Si, defect pair of a substitutional Al impurity and a substitutional Pt impurity (Al_Si–Pt_Si), charge 0, spin 1/2, about C1 symmetry, nucleus: Si with 4 Si at 2.34 to 2.35 Å, 6.12 Å from the atom with the most spin, mean of 2 alike by DD-PBE0 on HSE06 geometries => spin density integrated over the atom's Voronoi cell 0.036 electrons